[DFT (r2SCAN)] low-density amorphous InGaZnO4 (5.53 g/cm³), O atom (bonded to 2 Ga and 1 Zn; 3.13 Å from the defect) at interstitial H (charge +1; as a hydroxyl; nearest metals Zn at 2.3 Å, Zn at 2.4 Å, In at 2.5 Å, Ga at 2.7 Å and Ga at 3.4 Å) (remark: not checked against measurements; a learned potential made the glass; without the cell's charged background, about 0.2 eV higher per unit of positive charge; with the core hole its sign may differ): O 1s binding energy shift without final-state effects, relative to the O average in the defect-free film = 0.41 eV, ΔEB(O 1s, initial state) with respect to the same site in the defect-free cell = -0.06 eV